First-principles data

1. ordered Cd₀.₅Zn₀.₅S (space group P3m1, no. 156), (0001) in-plane biaxial strain of -4.5%, no out-of-plane cell relaxation: DFT-PBE (remark: without LO-TO splitting) top optical phonon 363 cm⁻¹
2. Ge₅Si₉ (space group C2, no. 5), biaxially strained by +0.8% in the (001) plane: GFN1-xTB (tight binding) (remark: doubtful: the gap is so narrow that the bands may be inverted) hole mass (harmonic mean over directions) 0.260 m_e
3. ordered Hf₀.₂₅Zr₀.₇₅O₂ (space group P4̄m2, no. 115): DFT-PBEsol lattice constant a 3.580 Å, lattice constant c 10.34 Å, density 7.272 g/cm³, mean distance to the nearest neighbour 2.072 Å, shortest distance from Zr to its first shell of neighbours 2.073 Å, longest distance from Zr to its first shell of neighbours 2.074 Å
4. cerium (Ce) (space group Im3̄m, no. 229): DFT-PBEsol density 9.491 g/cm³, mean distance to the nearest neighbour 3.170 Å, lattice constant a 3.660 Å, shortest distance from Ce to another atom 3.170 Å [measured: Ce (Fm-3m): density 6.67 g/cm³ (298 K)]